{"formula": "B₃H₈Na", "sg": "Pmmn", "xc": "r2SCAN+rVV10", "number of electrons in occupied 2p states per B atom": 2.6, "normalized first moment of the occupied B 2p projected density of states about the VBM [eV]": -2.14, "number of electrons in occupied 1s states per H atom": 1.0, "normalized first moment of the occupied H 1s projected density of states about the VBM [eV]": -2.89}
{"formula": "As₂O₇Sr₂", "sg": "C2/m", "xc": "r2SCAN meta-GGA", "number of electrons in occupied 4s states per As atom": 0.5, "normalized first moment of the occupied As 4s projected density of states about the VBM [eV]": -7.95, "number of electrons in occupied 4p states per As atom": 1.2, "normalized first moment of the occupied As 4p projected density of states about the VBM [eV]": -4.10, "number of electrons in occupied 2p states per O atom": 5.1, "normalized first moment of the occupied O 2p projected density of states about the VBM [eV]": -1.76}
{"formula": "AlPd₄Sn₃Y₂", "sg": "P4̄m2", "xc": "r2SCAN meta-GGA", "number of electrons in occupied 5s states per Sn atom": 1.3, "centre of gravity of the occupied Sn 5s states with respect to the Fermi energy [eV]": -8.03, "number of electrons in occupied 5p states per Sn atom": 2.9, "centre of gravity of the occupied Sn 5p states with respect to the Fermi energy [eV]": -3.10}
{"formula": "EuNb₂O₆", "sg": "Pnma", "xc": "r2SCAN meta-GGA", "number of electrons in occupied 2p states per O atom": 4.8, "normalized first moment of the occupied O 2p projected density of states about the VBM [eV]": -5.42}
{"formula": "Ca₃LaSe₄", "sg": "I4/mmm", "xc": "r2SCAN+rVV10", "number of electrons in occupied 5d states per La atom": 2.2, "number of electrons in occupied 4f states per La atom": 0.2, "centre of gravity of the occupied La 4f states with respect to the Fermi energy [eV]": -3.50, "number of electrons in occupied 4p states per Se atom": 5.1, "centre of gravity of the occupied Se 4p states with respect to the Fermi energy [eV]": -4.35}
{"formula": "Ge₄La₂Ni₃Rh", "sg": "P4̄m2", "xc": "r2SCAN meta-GGA", "number of electrons in occupied 5d states per La atom": 2.3, "centre of gravity of the occupied La 5d states with respect to the Fermi energy [eV]": -2.86, "number of electrons in occupied 4f states per La atom": 0.2, "centre of gravity of the occupied La 4f states with respect to the Fermi energy [eV]": -1.94, "number of electrons in occupied 3d states per Ni atom": 8.8, "centre of gravity of the occupied Ni 3d states with respect to the Fermi energy [eV]": -2.10}
{"formula": "MnOSbSm", "sg": "P4/nmm", "xc": "r2SCAN meta-GGA", "number of electrons in occupied 5d states per Sm atom": 1.4, "normalized first moment of the occupied Sm 5d projected density of states about the VBM [eV]": -4.44, "number of electrons in occupied 3d states per Mn atom": 5.5, "normalized first moment of the occupied Mn 3d projected density of states about the VBM [eV]": -3.26, "number of electrons in occupied 5s states per Sb atom": 1.7, "normalized first moment of the occupied Sb 5s projected density of states about the VBM [eV]": -9.54}
{"formula": "MnCo", "sg": "R-3m", "xc": "r2SCAN meta-GGA", "number of electrons in occupied 3d states per Mn atom": 5.7, "centre of gravity of the occupied Mn 3d states with respect to the Fermi energy [eV]": -2.91, "number of electrons in occupied 3d states per Co atom": 7.7, "centre of gravity of the occupied Co 3d states with respect to the Fermi energy [eV]": -2.91}
{"formula": "C16H12Cl2N4Zn", "sg": "P-1", "xc": "r2SCAN+rVV10", "number of electrons in occupied 3d states per Zn atom": 10, "normalized first moment of the occupied Zn 3d projected density of states about the VBM [eV]": -5.11, "number of electrons in occupied 2p states per C atom": 2.8, "normalized first moment of the occupied C 2p projected density of states about the VBM [eV]": -4.86, "number of electrons in occupied 2p states per N atom": 3.6, "normalized first moment of the occupied N 2p projected density of states about the VBM [eV]": -4.32}
{"formula": "AuClTe", "sg": "P2₁/c", "xc": "r2SCAN+rVV10", "number of electrons in occupied 5d states per Au atom": 9.5, "normalized first moment of the occupied Au 5d projected density of states about the VBM [eV]": -4.03, "number of electrons in occupied 5s states per Te atom": 1.9, "normalized first moment of the occupied Te 5s projected density of states about the VBM [eV]": -11.04, "number of electrons in occupied 5p states per Te atom": 4.0, "normalized first moment of the occupied Te 5p projected density of states about the VBM [eV]": -2.69}
{"formula": "BiIn₂MoO₈", "sg": "Cmmm", "xc": "r2SCAN meta-GGA", "number of electrons in occupied 5p states per In atom": 0.7, "centre of gravity of the occupied In 5p states with respect to the Fermi energy [eV]": -4.27, "number of electrons in occupied 4d states per Mo atom": 3.3, "centre of gravity of the occupied Mo 4d states with respect to the Fermi energy [eV]": -5.05, "number of electrons in occupied 2p states per O atom": 4.9, "centre of gravity of the occupied O 2p states with respect to the Fermi energy [eV]": -3.30}
{"formula": "Sc4C2ON", "sg": "I-4m2", "xc": "r2SCAN meta-GGA", "number of electrons in occupied 2p states per N atom": 4.2, "centre of gravity of the occupied N 2p states with respect to the Fermi energy [eV]": -2.53}
{"formula": "PrRh₂Sn₄", "sg": "Pnma", "xc": "r2SCAN meta-GGA", "number of electrons in occupied 5d states per Pr atom": 2.5, "centre of gravity of the occupied Pr 5d states with respect to the Fermi energy [eV]": -2.85, "number of electrons in occupied 4d states per Rh atom": 8.5, "centre of gravity of the occupied Rh 4d states with respect to the Fermi energy [eV]": -2.72, "number of electrons in occupied 5s states per Sn atom": 1.4, "centre of gravity of the occupied Sn 5s states with respect to the Fermi energy [eV]": -7.80}
{"formula": "CHfSbTi", "sg": "P6̄m2", "xc": "r2SCAN meta-GGA", "number of electrons in occupied 5d states per Hf atom": 3.1, "number of electrons in occupied 3d states per Ti atom": 2.9, "centre of gravity of the occupied Ti 3d states with respect to the Fermi energy [eV]": -2.48, "number of electrons in occupied 2p states per C atom": 3.4, "centre of gravity of the occupied C 2p states with respect to the Fermi energy [eV]": -3.66, "number of electrons in occupied 5s states per Sb atom": 1.6}
{"formula": "BaIn₂LaSn₂", "sg": "P3̄m1", "xc": "r2SCAN meta-GGA", "number of electrons in occupied 5p states per Ba atom": 5.9, "centre of gravity of the occupied Ba 5p states with respect to the Fermi energy [eV]": -13.86, "number of electrons in occupied 5d states per La atom": 2.1, "centre of gravity of the occupied La 5d states with respect to the Fermi energy [eV]": -1.97, "number of electrons in occupied 4f states per La atom": 0.1, "centre of gravity of the occupied La 4f states with respect to the Fermi energy [eV]": -1.37}
{"formula": "CeLiSr₂Te₄", "sg": "P2/m", "xc": "r2SCAN+rVV10", "number of electrons in occupied 5d states per Ce atom": 1.8, "number of electrons in occupied 4f states per Ce atom": 1.2, "normalized first moment of the occupied Ce 4f projected density of states about the VBM [eV]": -0.16, "number of electrons in occupied 5s states per Te atom": 1.8, "normalized first moment of the occupied Te 5s projected density of states about the VBM [eV]": -10.41, "number of electrons in occupied 5p states per Te atom": 5.1}